Computed values

RP-structured Ca4Sn3O10 (stress-free) was studied in HSE06 on r2SCAN+rVV10 geometries (remark: not checked against measurements; the Ruddlesden-Popper cell can't hold tilts that may lower it), where its energy relative to 3 perovskite CaSnO3 + 1 rock-salt CaO equals 101.8 meV per formula unit.
Within LAK on r2SCAN geometries, an O atom (bonded to 1 In, 1 Ga and 1 Zn; 3.05 Å from the defect) at an O vacancy (charge 0; the missing O was bonded to 2 In and 2 Zn; nearest metals Zn at 1.5 Å, Zn at 1.9 Å, In at 1.9 Å, In at 2.4 Å and Ga at 3.5 Å) in amorphous InGaZnO4 cooled from the melt at 270 K/ps (remark: such values missed their lab check; a learned potential made the glass) is found to have a ¹⁷O C_Q of 4.45 MHz.
An oxygen–yttrium divacancy (Va_O–Va_Y) in bixbyite yttria (charge -1, on the Y site with 6 O at 2.25 to 2.33 Å, atom: O with 3 Y at 2.12 to 2.21 Å, 2.6 Å from the defect) was studied in PBEsol ΔSCF on r2SCAN geometries (remark: such values missed their lab check), where its O 1s core-level binding energy shift from the defect-free crystal equals -1.06 eV.
Within CCSD(T)//ωB97X-D3(BJ), the dissociative (e,2e) reaction of gas-phase HfHCl2 leading to neutral HfCl2 and the H⁺ ion (remark: not checked against measurements; spin-contaminated) is found to have a 0 K thermochemical limit for the reaction of 16.56 eV.
Within one-shot HSE06 on r2SCAN+rVV10 orbitals and geometries, a free-standing (010) film of 6 cation layers cut from polar orthorhombic (Pca21) Hf0.5Zr0.5O2 (polar axis c, Hf and Zr in alternate planes, with 2 HCl taken up on each face per 27 Å² cell) (remark: not checked against measurements; sensitive to the arrangement of H) is found to have an ionization energy shift with respect to the bare film (referenced to the bulk band edge, average of both faces) of 1.00 eV.
Within RPBE//r2SCAN+rVV10, the reaction In(acac)* + F* + Hacac(g) → In(acac)2* + HF(g) at a top In atom (originally bonded to 6 F) on InF3(01-12) (1.17 nm² cell) (remark: not checked against measurements; a state may be metastable; crowded by its periodic images) is found to have a reaction energy of ligand uptake of 1.22 eV.
CH3* on N/Ti-terminated TiN(100) (1.07 nm² cell) was studied in rev-vdW-DF2, where its work function at a coverage of 6.5 per nm² equals 5.14 eV, its Bader net charge per adsorbed species (mean) at 6.5/nm² equals -0.44 e, its work function at a coverage of 7.5 per nm² equals 5.25 eV, its Bader net charge per adsorbed species (mean) at 7.5/nm² equals -0.43 e, its work function at a coverage of 8.4 per nm² equals 5.33 eV and its Bader net charge per adsorbed species (mean) at 8.4/nm² equals -0.42 e.
Substitutional Zn on the Ti site (Zn_Ti) in C54 titanium disilicide was studied in RPBE (remark: not checked against measurements), where its lowest principal elastic dipole moment (positive sign: defect expands the lattice) equals -0.9 eV, its intermediate eigenvalue of the elastic dipole tensor (positive for lattice expansion) equals 3.2 eV and its highest principal component of the elastic dipole tensor, P_max (positive for expansion of the host) equals 4.8 eV.
Within optB86b-vdW, a sliding α-In2Se3 vdW bilayer (inner cation planes fourfold coordinated, initial stacking AcBbA BcCaB, final stacking AcBbA CaAbC) (at +2% biaxial strain, sites lettered from the bottom, anions in capitals) (remark: not checked against measurements) is found to have a monolayer (1L) 2D stiffness C11 of 58.5 N/m and a monolayer (1L) 2D stiffness C12 of 22.1 N/m.
Within DFT-PBEsol, a random distribution of aluminum vacancies in cubic YAl2 (Fd-3m) (5.9 per 100 lattice sites, or 9% of the Al sites) is found to have a typical nearest-neighbour Y–Y separation of 3.34 Å, a typical nearest-neighbor distance from Y to Al of 3.20 Å and a typical nearest-neighbour Al–Al separation of 2.74 Å.
Within LAK on r2SCAN geometries, an O atom (bonded to 3 In; 3.20 Å from the defect) at interstitial H (charge +1; as a hydroxyl; nearest metals In at 2.7 Å, In at 2.7 Å, In at 2.8 Å, In at 3.2 Å and Ga at 3.4 Å) in amorphous phase of In-Ga-Zn-O with 2:1:1 cation stoichiometry (remark: such values missed their lab check; a learned potential made the glass) is found to have a ¹⁷O C_Q of 3.39 MHz.
Within r2SCAN+rVV10//PBE0-D3(BJ), the gas-phase reaction Al(dmap)(CH3)2 → Al(dmap)(CH3) + CH3 (dmap: 1-dimethylamino-2-propoxide) (remark: not checked against measurements) is found to have a heat of reaction, ΔH, at 298 K of 335.3 kJ mol⁻¹.
Within ωB97X-D3(BJ), gaseous MeNH2⁺ (doublet, cation of: methylamine) is found to have a zero-point energy EZP of 1.682 eV, a smallest harmonic wavenumber of 71 cm^-1 and a harmonic wavenumber of the highest-frequency mode of 3580 cm^-1.
Within transition-state theory on rev-vdW-DF2//r2SCAN+rVV10 (no better than guessing on published processes), the initial uptake of RuO4 after the inhibitor benzotriazole (100 Pa; a full layer wherever it stays) on bare TiN(100) surface relative to an amorphous Si3N4 surface with NH2 and NH densities of 4.3 and 4.3 nm⁻² (precursor at 10 Pa) (remark: this method missed its lab check on sticking probabilities; first steps on ideal surfaces, not a film's selectivity; one patch of a glass that a learned potential made; the slab has a lower form; this approach missed its lab check on selectivity; uptake on Si3N4 may be too low; uptake on TiN(100) is rough) is found to have a decades of uptake selectivity, TiN(100) over Si3N4, at 150 °C of 3.1 and a decades of uptake selectivity, TiN(100) over Si3N4, at 250 °C of 2.2.
Within r2SCAN+rVV10//rev-vdW-DF2, cyclo[CH2CH2CHCHCH] in the adsorbed state on the silicon-terminated (10-11) facet of the hexagonal polymorph of MoSi2 (remark: the same calculation in rev-vdW-DF2 missed its lab check) is found to have an energy of formation from CH4(g) and H2(g) of 4.70 eV.
The initial uptake of SiCl4 with no inhibitor on bare Si0.5Ge0.5(100), with buckled dimers (p(2×2)) versus amorphous SiO2 with 4.1 OH per nm² (precursor at 10 Pa) was studied in transition-state theory on r2SCAN+rVV10 (no better than guessing on published processes) (remark: this method missed its lab check on sticking probabilities; first steps on ideal surfaces, not a film's selectivity; one patch of a glass that a learned potential made; the limits are for a further step that takes 1 s or no time; the reference surface relaxed to a lower form; the slab has a lower form; this approach missed its lab check on selectivity; uptake on bare SiGe is rough), where its lower bound on log10 of the ratio of the uptake rate on bare SiGe to that on SiO2 at 600 °C equals 2.6 and its upper bound on the difference in log10 uptake rate at 600 °C (bare SiGe minus SiO2) equals 4.2.
Within a collision-limit estimate on CCSD(T)//PBE0-D3(BJ), the gas-phase reaction SiMe3F → SiMe3 + F (remark: not checked against measurements) is found to have an upper limit of log10 k∞ (k∞ in s⁻¹) at 200 °C of -56.1, an upper limit of log10 k∞ (k∞ in s⁻¹) at 300 °C of -43.3 and an upper limit of log10 k∞ (k∞ in s⁻¹) at 400 °C of -34.3.
Al(CH3CH(CH2)CH3)2(CH2CHCH2) adsorbed on Al/Ir-terminated IrAl(110) was studied in r2SCAN+rVV10//rev-vdW-DF2 (remark: the same calculation in rev-vdW-DF2 missed its lab check on binding energies; a pose with a barely broken bond is lower; some starts fell apart, so it may be short-lived), where its ΔG_ads (harmonic approximation, 200 °C, 10 Pa) equals -1.74 eV, its ΔG_ads (harmonic approximation, 300 °C, 10 Pa) equals -1.40 eV and its ΔG_ads (harmonic approximation, 400 °C, 10 Pa) equals -1.07 eV.
The reaction Hf(NEtMe)4 → Hf(NEtMe)3* + NEtMe* (Hf(NEtMe)4 = tetrakis(ethylmethylamido)hafnium) on amorphous Al2O3 with 7.2 OH/nm² (2.22 nm² cell) was studied in rev-vdW-DF2//r2SCAN+rVV10 (remark: r2SCAN+rVV10 missed its lab check on barriers; one patch of a glass that a learned potential made; the slab has a lower form), where its transition-state level, with the zero of energy at the separated reactants equals -0.49 eV.
half-Heusler MgAuSn (F-43m) was studied in RPBE (remark: not checked against measurements), where its Sharvin conductance per unit area through the (001) plane equals 0.575 ×10¹⁵ S/m², its Sharvin conductance per unit area through the (110) plane equals 0.574 ×10¹⁵ S/m², its Sharvin conductance per unit area through the (111) plane equals 0.594 ×10¹⁵ S/m² and its ⟨G/A⟩ in the ballistic limit, averaged over all plane normals equals 0.581 ×10¹⁵ S/m².
Within r2SCAN-D4/SMD//B3LYP-D4 with no outer waters, the aqueous equilibrium [WO4]²⁻ + C6H6O2 ⇌ [WO3(C6H4O2)(H2O)]²⁻ (ligand, in any protonation state: catecholate) (remark: not checked against measurements, and ωB97M-V/SMD's mean absolute error on binding constants is 8.1 log units) is found to have a log_10 K (25 °C) of 3.6.
The reaction C4H7O2* + H* → C3H8 + CO2* at a full inhibitor layer of butanoic acid (bound by nPrCOOH + OH* → C4H7O2* + H2O; 3.4 per nm²) on amorphous SiO2 with 4.1 OH/nm² (1.45 nm² cell) was studied in r2SCAN+rVV10 (remark: this method missed its lab check on layers' densities and losses; a higher saddle may lie on the way; one patch of a glass that a learned potential made; the slab has a lower form), where its barrier height equals 3.54 eV.
an adsorbed Cu atom on fcc-Cu(210) (ideal cut) was studied in PBEsol + transition-state theory with r2SCAN vibrations (remark: the same calculation in r2SCAN missed its lab check; this ideal face wouldn't be stable in equilibrium), where its log10 of the defect diffusion coefficient in cm²/s at 300 °C perpendicular to [001] equals -9.1.
the gas-phase ion-pair formation e⁻ + PH2(OSiMe3) → PH(OSiMe3)⁺ + H⁻ + e⁻ was studied in r2SCAN-D4//ωB97X-D3(BJ) (remark: not checked against measurements), where its 0 K thermochemical limit for the reaction equals 10.01 eV.